With r2SCAN, we obtain for filled skutterudite EuPt4Ge12 a density of states at the Fermi level of 0.53 per eV per atom.

Calculations on CrRh5Ga4 (Pmmm) with r2SCAN yield a density of states at the Fermi level of 0.42 per eV per atom.

With r2SCAN, we obtain for CoBe2 (No. 63) a density of states at the Fermi level of 0.30 per eV per atom.

Calculations on Sc5RhCu4 (P4/mmm) with r2SCAN yield a density of states at the Fermi level of 0.61 per eV per atom.

Calculations on V12Ga3Sn (No. 47) with r2SCAN yield a density of states at the Fermi level of 0.96 per eV per atom.

Calculations on La3As2Se (No. 71) with r2SCAN+rVV10 yield a density of states at the Fermi level of 0.31 per eV per atom.

Calculations on BaPd2InGa (No. 129) with r2SCAN yield a density of states at the Fermi level of 0.54 per eV per atom.

Calculations on CuTa4Te4Se4 (No. 216) with r2SCAN yield a density of states at the Fermi level of 0.62 per eV per atom.

With r2SCAN, we obtain for Cu5Au2Zn5 (No. 12) a density of states at the Fermi level of 0.26 per eV per atom.

Calculations on Zr5Ga3 (No. 193) with r2SCAN yield a density of states at the Fermi level of 0.63 per eV per atom.

With r2SCAN, we obtain for La2Sc2O5 (No. 74) a density of states at the Fermi level of 0.044 per eV per atom.

Calculations on Ta4GeC2S (No. 187) with r2SCAN yield a density of states at the Fermi level of 0.38 per eV per atom.

With r2SCAN+rVV10, we obtain for CuNb4Se8 (C2/m) a density of states at the Fermi level of 0.47 per eV per atom.

With r2SCAN, we obtain for VRhIr2 (No. 38) a density of states at the Fermi level of 0.41 per eV per atom.

Calculations on RhZn2Ga (No. 194) with r2SCAN yield a density of states at the Fermi level of 0.44 per eV per atom.

With r2SCAN, we obtain for Sc6Ge2P3Se (No. 12) a density of states at the Fermi level of 0.26 per eV per atom.

Calculations on Ta4GaC2S (No. 187) with r2SCAN yield a density of states at the Fermi level of 0.30 per eV per atom.

Calculations on NiPd (No. 51) with r2SCAN yield a density of states at the Fermi level of 1.01 per eV per atom.

Calculations on ZnIn2Sn (No. 123) with r2SCAN yield a density of states at the Fermi level of 0.41 per eV per atom.

Calculations on Sr2AuSn (No. 123) with r2SCAN yield a density of states at the Fermi level of 0.46 per eV per atom.

Calculations on V5MoSb2 (No. 115) with r2SCAN yield a density of states at the Fermi level of 0.49 per eV per atom.

Calculations on Nb3V2Ru (No. 65) with r2SCAN yield a density of states at the Fermi level of 0.87 per eV per atom.

With r2SCAN, we obtain for MgIr2Al3 (No. 65) a density of states at the Fermi level of 0.23 per eV per atom.

With r2SCAN, we obtain for La3Mg2Pd3 (No. 193) a density of states at the Fermi level of 0.76 per eV per atom.

With r2SCAN, we obtain for BaPdZnAl (No. 160) a density of states at the Fermi level of 0.65 per eV per atom.

Calculations on MnPd4Pt4 (No. 139) with r2SCAN yield a density of states at the Fermi level of 0.99 per eV per atom.

With r2SCAN, we obtain for Pd4Ag2Au5 (No. 2) a density of states at the Fermi level of 0.28 per eV per atom.

With r2SCAN, we obtain for FeNiGaAl (Pmmm) a density of states at the Fermi level of 0.31 per eV per atom.

With r2SCAN, we obtain for Sc2CuAl3 (No. 194) a density of states at the Fermi level of 0.64 per eV per atom.

With r2SCAN, we obtain for LaY2Pd (No. 123) a density of states at the Fermi level of 0.59 per eV per atom.

With r2SCAN, we obtain for Zr3CoAs2 (No. 62) a density of states at the Fermi level of 0.53 per eV per atom.

With r2SCAN, we obtain for CsCl-type YMg a density of states at the Fermi level of 1.20 per eV per atom.